First-principles data

Ag2F8HgTc (space group P2/m, #10)
functional: r2SCAN
mean Bader charge on silver atoms: 0.85 e
mean Bader charge on mercury atoms: 1.29 e
mean Bader charge on technetium atoms: 2.41 e
mean Bader charge on fluorine atoms: -0.67 e

MoPTi (space group P-62m, #189)
functional: r2SCAN
mean Bader charge on titanium atoms: 1.38 e
mean Bader charge on molybdenum atoms: 0.06 e
mean Bader charge on phosphorus atoms: -1.44 e

Mo4Nb3Ta2 (space group P-3m1, #164)
functional: r2SCAN
mean Bader charge on tantalum atoms: 0.42 e
mean Bader charge on niobium atoms: 0.50 e
mean Bader charge on molybdenum atoms: -0.59 e

HfTiO4 (hafnium titanate) (space group Cmmm, #65)
functional: r2SCAN
mean Bader charge on hafnium atoms: 2.73 e
mean Bader charge on titanium atoms: 2.40 e
mean Bader charge on oxygen atoms: -1.28 e

Br6HfNaRb (space group P-31c, #163)
functional: r2SCAN+rVV10
mean Bader charge on rubidium atoms: 0.86 e
mean Bader charge on sodium atoms: 0.87 e
mean Bader charge on hafnium atoms: 2.35 e
mean Bader charge on bromine atoms: -0.68 e

CuPd14Si (space group Amm2, #38)
functional: r2SCAN
mean Bader charge on palladium atoms: -0.09 e
mean Bader charge on copper atoms: 0.31 e
mean Bader charge on silicon atoms: 0.92 e

CoU2F10·8H2O (space group P21/c, #14)
functional: r2SCAN+U+rVV10
mean Bader charge on cobalt atoms: 1.49 e
mean Bader charge on uranium atoms: 2.91 e
mean Bader charge on oxygen atoms: -1.25 e
mean Bader charge on hydrogen atoms: 0.64 e
mean Bader charge on fluorine atoms: -0.76 e

Ba2F2GeS3 (space group Pnma, #62)
functional: r2SCAN
mean Bader charge on barium atoms: 1.62 e
mean Bader charge on germanium atoms: 1.43 e
mean Bader charge on sulfur atoms: -0.99 e
mean Bader charge on fluorine atoms: -0.85 e